Computed values

Mo3VSe3Te5 [P3m1, no. 156] by PBEsol+DMFT -> largest lasting moment of a d shell in the paramagnet 0.804 μB, largest instantaneous moment of a d shell 1.995 μB